* XeF2 adsorbed on bare Co(0001), coverage 1.19 per nm², reacted: split into Xe (unbound) and 2 × F (on Co), 2 Xe-F bonds opened: vdW-DF2 shortest F(adsorbate)-Co(surface) bond length 2.07 Å